Calculated properties

TlIn₂PuI₆ (R3) / r2SCAN+rVV10 / electron effective mass for density of states calculations 12 m0 / NC (300 K) 9.9e+20 cm^-3 / separation between the lowest conduction band and the next one of the same spin 0.00 eV / opposite-spin CB edge relative to the overall CB minimum 1.70 eV / hole mass 1.5 m0 / DOS effective mass m*_DOS (holes) 1.1 m0
KTl2PaF8 (I-4m2) / DFT (r2SCAN) / electron effective mass for density of states calculations 45 m0 / NC (300 K) 7.5e+21 cm^-3 / energy difference between the first and second conduction bands 0.00 eV / hole mass 4.7 m0 / DOS effective mass m*_DOS (holes) 7.4 m0 / hole effective density of states (Nv) at 300 K 5e+20 cm^-3
Ba₂GeP₂ (P2₁/c) / r2SCAN+rVV10 / electron effective mass for density of states calculations 1.0 m0 / NC (300 K) 2.6e+19 cm^-3 / energy difference between the first and second conduction bands 0.20 eV / hole mass 1.1 m0 / DOS effective mass m*_DOS (holes) 1.2 m0 / hole effective density of states (Nv) at 300 K 3.3e+19 cm^-3
CsRbTeF₆ (P3) / DFT (r2SCAN) / electron effective mass for density of states calculations 11 m0 / NC (300 K) 9.7e+20 cm^-3 / energy difference between the first and second conduction bands 0.48 eV / hole mass 9.8 m0 / DOS effective mass m*_DOS (holes) 14 m0 / hole effective density of states (Nv) at 300 K 1.3e+21 cm^-3
Sr₂LaF₇ (R3m) / DFT (r2SCAN) / electron effective mass for density of states calculations 24 m0 / NC (300 K) 2.9e+21 cm^-3 / energy difference between the first and second conduction bands 0.00 eV / DOS effective mass m*_DOS (holes) 30 m0 / hole effective density of states (Nv) at 300 K 4.2e+21 cm^-3 / splitting of the top two valence bands 0.24 eV
TiP₂S₆ (R3) / r2SCAN+rVV10 / electron effective mass for density of states calculations 8.9 m0 / NC (300 K) 6.7e+20 cm^-3 / energy difference between the first and second conduction bands 0.08 eV / hole mass 1.5 m0 / DOS effective mass m*_DOS (holes) 5.3 m0 / hole effective density of states (Nv) at 300 K 3.1e+20 cm^-3
RaLuFe₄O₇ (P1) / r2SCAN+U / electron effective mass for density of states calculations 8.0 m0 / NC (300 K) 5.7e+20 cm^-3 / separation between the lowest conduction band and the next one of the same spin 0.02 eV / hole mass 25 m0 / DOS effective mass m*_DOS (holes) 12 m0 / hole effective density of states (Nv) at 300 K 1.1e+21 cm^-3
B2 BaSe / r2SCAN+rVV10 / electron effective mass for density of states calculations 0.83 m0 / NC (300 K) 1.9e+19 cm^-3 / energy difference between the first and second conduction bands 0.00 eV / hole mass 0.43 m0 / DOS effective mass m*_DOS (holes) 1.2 m0 / hole effective density of states (Nv) at 300 K 3.4e+19 cm^-3